Simulation summary

When Hf₁₁VO₂₄ (space group Pmm2, no. 25) is calculated with r2SCAN meta-GGA, the conduction-band effective mass is 3.53 m₀.

When ordered W₀.₂₅Mo₀.₇₅Te₂ (space group Imm2, no. 44) is calculated with LAK (remark: doubtful), the conduction-band effective mass is 0.48 m₀.

When M'-yttrium tantalate ((010) plane strained biaxially by +1%) is calculated with DFT-LDA (remark: doubtful: the result may have an error that comes from the set-up or the analysis), the conduction-band effective mass is 1.74 m₀.

We ran optB86b-vdW on SbPbPO6 (space group P312) (on the lattice of SbPbAsO6) and found that its conduction-band effective mass is 0.37 m₀.

We ran rev-vdW-DF2 on ordered SnS₀.₁₂₅Se₀.₈₇₅ (space group Cm, no. 8) (remark: doubtful) and found that its conduction-band effective mass is 0.21 m₀.

We ran GFN1-xTB (tight binding) on B2NP (space group Pmm2) (remark: doubtful) and found that its conduction-band effective mass is 0.57 m₀.

We ran PBE+D3(BJ) on ordered MoS₁.₅Se₀.₅ (space group P3m1, no. 156) (-2% uniaxial deformation along [0001]) and found that its conduction-band effective mass is 0.56 m₀.

We ran r2SCAN meta-GGA on Sc₃C₂Br (space group P-3m1, no. 164) and found that its conduction-band effective mass is 0.50 m₀.

When quartz-type germanium dioxide ((11-20) plane strained biaxially by +1.5%) is calculated with GLLB-SC, the conduction-band effective mass is 0.48 m₀.

When LaLuAl2O6 (space group R32) (+2% uniaxial strain along [0001], other dimensions held) is calculated with DFT (PBEsol), the conduction-band effective mass is 1.59 m₀.

We ran DFT (PBE) on ordered Sc₀.₅In₀.₅N (space group R-3m, no. 166) and found that its conduction-band effective mass is 0.42 m₀.

We ran DFT-LDA on Pb2ZnF6 (space group Immm) and found that its conduction-band effective mass is 0.63 m₀.